DFT results

NbNiCu2 (Pmmn) / GGA-PBEsol (remark: without LO-TO splitting) / ω_max(Γ): 263 cm⁻¹